DFT results

formula & symmetry & theory & remark & ΔH$_f$ [eV/atom] \\
\hline
Al$_3$La$_2$Ge & P$\bar{6}$m2, no. 187 & HSE06 & doubtful: it includes the strain energy of another functional's geometry & -0.69 \\
Zr$_2$S & P$\bar{3}$m1, no. 164 & RPA@r2SCAN & - & -1.26 \\
triclinic bismuth orthotantalate & - & r2SCAN & - & -2.42 \\
Zr$_3$HfN$_4$ & Pm$\bar{3}$m, no. 221 & SOGGA & - & -1.97 \\
AlGa$_5$In$_2$As$_8$ & P3m1, no. 156 & LDA & doubtful: it includes the strain energy of another functional's geometry & -0.30 \\
Sn$_2$Pb$_3$BeTe$_6$ & C2/m, no. 12 & PET-OMAD-S (machine-learned potential) & - & -0.23 \\
K2Li2MgZnTe4 & Cm & LDA & doubtful: it includes the strain energy of another functional's geometry & -0.91 \\
YCu5 & F-43m & PET-OMat-S (machine-learned potential) & - & -0.17 \\
Zn$_5$CuPd$_2$ & I4/mmm, no. 139 & MACE-MPA-0 (machine-learned potential) & - & -0.33 \\
TlMgRbF$_4$ & I4mm, no. 107 & optB88-vdW & - & -3.11 \\
VNb2CN2 & I4/mmm & GAM & - & -0.23 \\
Sn$_2$Se$_3$S & Fmm2, no. 42 & LDA & doubtful: it includes the strain energy of another functional's geometry & -0.24 \\